First-principles data

Task: estimate the HSE06 result for K$_{2}$ZnSn$_{2}$Se$_{6}$ (P4/ncc).
Answer: theoretical lowest direct bandgap 2.54 eV, theoretical band gap including spin-orbit coupling 2.42 eV and theoretical smallest direct gap including spin–orbit coupling (SOC) 2.42 eV
As measured, K2ZnSn2Se6 (tetragonal) has a band gap of 1.71 eV.

Q: What does HSE06 give for C$_{4}$H$_{14}$O$_{8}$P$_{2}$Zn (C2/c)?
A: The theoretical lowest direct bandgap is 7.21 eV and the theoretical band gap including spin-orbit coupling is 7.18 eV.

Task: estimate the HSE06 result for SrGeO$_{4}$H$_{2}$ (I$\bar{4}$2d).
Answer: theoretical lowest direct bandgap 6.25 eV and theoretical band gap including spin-orbit coupling 6.17 eV

Q: What does r2SCAN give for SrCm2O4 (Cmcm)?
A: The theoretical lowest direct bandgap is 2.46 eV.

Task: estimate the r2SCAN+rVV10 result for C$_{6}$H$_{3}$Br$_{3}$O$_{2}$ (P2$_{1}$2$_{1}$2$_{1}$).
Answer: theoretical lowest direct bandgap 3.31 eV

Q: What does r2SCAN+rVV10 give for C$_{13}$H$_{10}$BrNO$_{2}$ (P$\bar{1}$)?
A: The theoretical lowest direct bandgap is 2.33 eV.

Q: What does r2SCAN give for PdSiF$_{6}$ (R$\bar{3}$)?
A: The theoretical lowest direct bandgap is 2.62 eV.

Q: What does HSE06 give for Li$_{3}$Sc$_{3}$TiSe$_{8}$ (R$\bar{3}$m)?
A: The theoretical lowest direct bandgap is 1.37 eV, the theoretical band gap including spin-orbit coupling is 1.21 eV and the theoretical smallest direct gap including spin–orbit coupling (SOC) is 1.21 eV.

Q: What does r2SCAN give for Rb$_{3}$(AsF$_{6}$)F (P4/mbm)?
A: The theoretical lowest direct bandgap is 0.89 eV.

Q: What does HSE06 give for RbMgBi (P4/nmm)?
A: The theoretical lowest direct bandgap is 1.00 eV, the theoretical band gap including spin-orbit coupling is 0.32 eV and the theoretical smallest direct gap including spin–orbit coupling (SOC) is 0.39 eV.

Q: What does HSE06 give for Tl2ThBr6 (P21/c, #14)?
A: The theoretical lowest direct bandgap is 4.62 eV, the theoretical band gap including spin-orbit coupling is 4.26 eV and the theoretical smallest direct gap including spin–orbit coupling (SOC) is 4.35 eV.

Q: What does HSE06 give for anti-K2NiF4-type Ca$_{4}$As$_{2}$O?
A: The theoretical lowest direct bandgap is 2.21 eV and the theoretical band gap including spin-orbit coupling is 1.87 eV.

Q: What does HSE06 give for Na$_{8}$As$_{2}$Te (Immm)?
A: The theoretical lowest direct bandgap is 1.02 eV, the theoretical band gap including spin-orbit coupling is 0.96 eV and the theoretical smallest direct gap including spin–orbit coupling (SOC) is 0.98 eV.

Q: What does HSE06 give for BiPa3S8 (R-3m)?
A: The theoretical lowest direct bandgap is 0.79 eV.

Q: What does r2SCAN+rVV10 give for NbS2BrCl (P-1)?
A: The theoretical lowest direct bandgap is 1.69 eV.

Q: What does HSE06 give for C$_{10}$H$_{16}$BrN$_{2}$S$_{4}$Sb (P$\bar{1}$)?
A: The theoretical lowest direct bandgap is 3.58 eV, the theoretical band gap including spin-orbit coupling is 3.49 eV and the theoretical smallest direct gap including spin–orbit coupling (SOC) is 3.53 eV.

Q: What does HSE06 give for BaLuIO$_{6}$ (P312)?
A: The theoretical lowest direct bandgap is 4.18 eV, the theoretical band gap including spin-orbit coupling is 4.16 eV and the theoretical smallest direct gap including spin–orbit coupling (SOC) is 4.16 eV.

Task: estimate the HSE06 result for CeMg$_{2}$H$_{7}$ (P4$_{1}$2$_{1}$2).
Answer: theoretical lowest direct bandgap 3.08 eV

Q: What does HSE06 give for Cs$_{4}$AgI$_{2}$Cl (P2/m)?
A: The theoretical lowest direct bandgap is 2.66 eV, the theoretical band gap including spin-orbit coupling is 2.63 eV and the theoretical smallest direct gap including spin–orbit coupling (SOC) is 2.66 eV.

Task: estimate the r2SCAN+rVV10 result for LaCeH2Cl4 (P-6m2).
Answer: theoretical lowest direct bandgap 0.96 eV

Task: estimate the HSE06 result for ZrHSCl (R3m).
Answer: theoretical lowest direct bandgap 3.09 eV and theoretical band gap including spin-orbit coupling 2.94 eV

Task: estimate the HSE06 result for B$_{3}$N$_{3}$Cl$_{6}$ (R3).
Answer: theoretical lowest direct bandgap 4.19 eV and theoretical band gap including spin-orbit coupling 4.13 eV

Task: estimate the HSE06 result for Ba$_{2}$Sr$_{5}$B$_{4}$S$_{13}$ (C2/c).
Answer: theoretical lowest direct bandgap 3.51 eV and theoretical band gap including spin-orbit coupling 3.49 eV

Task: estimate the HSE06 result for MgHg$_{2}$Cl$_{6}$ (P$\bar{1}$).
Answer: theoretical lowest direct bandgap 3.79 eV, theoretical band gap including spin-orbit coupling 3.77 eV and theoretical smallest direct gap including spin–orbit coupling (SOC) 3.77 eV